Calculated properties

Compound & Symmetry & Case & Functional & Remark & Result \\
\hline
CuAl2-type dichromium boride & - & carbon atom occupying a boron lattice site (C_{B}), 1 out of 8 & r2SCAN meta-GGA & - & a-axis length 5.088 Å; length of lattice vector c 4.253 Å; average distance from the impurity site to the 10 nearest atoms 2.167 Å; relative change in volume per atom -0.596 % \\
TaHfB4 & P6/mmm & (11-20) face, 4.7 Å thick & HSE12s+SOC & doubtful: it includes the strain energy of another functional's geometry & E_surf 3.4 J m⁻² \\
CoMg2In2 & P4/mmm & - & WC & doubtful: it includes the strain energy of another functional's geometry & mixing energy relative to CoIn4 and CoMg4 in the Pm-3m structure -75.70 meV/atom \\
LaPdAg2In4 & R-3m & (10-10) surface, 5.4 Å film & r2SCAN meta-GGA & - & E_surf 0.8 J m⁻² \\
MnMoV2 & F-43m & (1 1 0) face, 10.4 Å thick & GGA-PBEsol & - & E_surf 3.2 J m⁻² \\
PtN2 & Pa-3 & Y substituting for Pt, 1 in 8 & r2SCAN meta-GGA & - & energy of substitution -1.8 eV \\
Ti2Te & I4/mmm & (1 1 0) face, 12.3 Å thick & r2SCAN meta-GGA & - & near-Fermi-level density of states (DOS, window half-width ≈ 0.2 eV) 1.109 states/eV per atom \\
WMnCu6Se8 & P-4m2 & phosphorus atom occupying a selenium lattice site (P_{Se}) (next to 3 Cu and 1 Mn), 1 out of 16 & r2SCAN meta-GGA & - & a-axis length 7.886 Å; length of lattice vector c 5.592 Å; average distance from the impurity site to the 4 nearest atoms 2.251 Å; relative change in volume per atom -0.346 % \\
zinc silicate-V & - & magnesium atom occupying a zinc lattice site (Mg_{Zn}) (site 3 of 3), 1 out of 8 & r2SCAN-L & doubtful: it includes the strain energy of another functional's geometry & energy of substitution -3.0 eV \\
ordered Sn0.5Ge0.5 & Pmma & (0 0 1) face, hydrogen-terminated film, 12.3 Å thick & optPBE-vdW & - & work function Φ 4.8 eV \\
Zr6C5 & C2/m & boron atom occupying a carbon lattice site (B_{C}) (site 1 of 3), 1 out of 15 & HSE06 hybrid DFT & doubtful: it includes the strain energy of another functional's geometry & energy of substitution 1.3 eV \\
CsCl-type CoSi & Pm-3m & In substituting for Si, 1 in 16 & DFT-LDA & - & near-Fermi-level density of states (DOS, window half-width ≈ 0.4 eV) 0.575 states/eV per atom; total spin magnetic moment of the cell 0.000 Bohr magnetons; highest spin moment of any atom 0.000 Bohr magnetons \\